When BaHfAu2Ga2(11-20) surface [P-6m2, no. 187] (6.7 Å thin film) is calculated with HSE, the electron work function is 3.26 eV.